formula & space group & system & theory & remark & net reaction energy per atom removed [eV] \\
\hline
HfF$_4$($\bar{1}$11) slab & - & reaction Hf* + 4 F* + 2 Sn(acac)2(g) → Hf vacancy + HfF2(acac)2(g) + 2 SnF(acac)(g) at a top Hf atom (originally bonded to 6 F), 1.78 nm² surface cell & r2SCAN+rVV10 & this method missed its lab check on which materials etch & 1.93 \\
SnF$_4$(001) slab & - & reaction Sn* + 4 F* + 3 C2H6(g) → Sn vacancy + SnF(C2H5)3(g) + 3 HF(g) at a top Sn atom (originally bonded to 6 F), 1.65 nm² surface cell & ωB97M-V//r2SCAN+rVV10 & r2SCAN+rVV10 missed its lab check on which materials etch & 6.26 \\
ZrO$_2$($\bar{1}$11) (monoclinic, fluorinated surface, 18.0 F/nm²) & - & reaction Zr* + 4 F* + Sn(acac)2(g) → Zr vacancy + ZrF3(acac)(g) + SnF(acac)(g) at a top Zr atom (originally bonded to 6 F; already out on the surface, 6.4 Å from its lattice site), for a reconstructed variant of the surface, lateral cell area 1.33 nm² & RPBE//r2SCAN+rVV10 & r2SCAN+rVV10 missed its lab check on which materials etch; the surface has many rebuilt forms, and lower ones may exist; the surface is metastable, as it has a lower form & 0.44 \\
GaF$_3$(01$\bar{1}$2) with one added GaF$_3$ unit & - & reaction Ga* + 3 F* + 2 Ga(NMe2)3(g) → 3 GaF(NMe2)2(g) at the added Ga atom (originally bonded to 6 F), 2.01 nm² surface cell & rev-vdW-DF2//r2SCAN+rVV10 & r2SCAN+rVV10 missed its lab check on which materials etch & 1.45 \\
amorphous ZrF4 & - & reaction Zr* + 4 F* + 3 Hhfac(g) → Zr vacancy + ZrF(hfac)3(g) + 3 HF(g) at a top Zr atom (originally bonded to 6 F), 1.39 nm² cell & HSE06-D3(BJ)//r2SCAN+rVV10 & r2SCAN+rVV10 missed its lab check on which materials etch; one site of one small amorphous model & 2.36 \\
ScF$_3$ (bulk) & Pm-3m & etch reaction ScF3(s) + 2 CH3SH(g) → ScF(SCH3)2(g) + 2 HF(g) & r2SCAN+rVV10 & - & 5.59 \\